First-principles data

| compound | space group | case | method | remark | result |
|---|---|---|---|---|---|
| tetragonal B2 F6 Te1 | P41 | - | r²SCAN+rVV10 | - | volume 17 Å³/atom |
| orthorhombic B4 Co2 Y1 | Immm | - | r²SCAN | - | energy of formation -0.3 eV/atom |
| tetragonal Mg9 P20 Pd1 Si10 | I-4 | - | r²SCAN | - | shear modulus 38 GPa; Young's modulus 98 GPa |
| triclinic In1 O12 Sn3 Tl3 | P-1 | - | HSEsol | - | calculated least direct gap 1.73 eV; density 9.00 g/cm³; energy above competing phases 49 meV/atom |
| monoclinic Cu1 O24 Zn23(101) | C2/m | - | r²SCAN | - | surface energy 0.9 J/m2 |
| monoclinic O9 Sc1 V3 | C2/c | - | r²SCAN | - | shear modulus 24 GPa; Young's modulus 58 GPa |
| monoclinic F1 N1 O1 Sr3 | P21/m | - | HSE | - | calculated band gap 2.7 eV |
| orthorhombic Al6 Cu3 Li2 Na1 S14 Zn2 | C222 | - | HSE | - | calculated band gap 3.1 eV |
| ErIr2Al3 | P6/mmm | - | r²SCAN | 4f moments left out | net moment 0.0 μB/atom |
| tetragonal Al1 B2 Ir5 Mg2 | P4/mbm | neutral Mg vacancy (VMg) | r²SCAN | - | change of the net moment by a vacancy 0.00 μB |
| B2 CoAl | Pm-3m | (110) surface | RPBE | - | adsorption energy of H by RPBE -0.59 eV |
| KCu2PaSe4 | C2/m | (001) surface | r²SCAN | may be polar | surface energy 0.4 J/m2 |